With r2SCAN+rVV10, we obtain for the (110) surface of CuC5N2H5I (space group P-1, #2) (terminated by I over H, from the bulk band edges) a VBM depth below vacuum of 5.02 eV.
With DD-RSH-CAM, we obtain for K_i in ferroelectric orthorhombic hafnium oxide (remark: further charges may be stable) an E_ZPL (hole capture, initial charge 0) of 5.50 eV, a relaxation energy for hole capture in charge state 0 of 1.38 eV, a mean phonon energy ħω for hole capture at q = 0 of 58 meV, a lower-bound estimate of the Huang–Rhys parameter S for hole trapping in charge state 0 of 23.8, a classical activation energy for non-radiative capture of a hole by the defect with charge 0 of 3.06 eV and a PL peak position for radiative hole capture by the 0 charge state of 4.11 eV.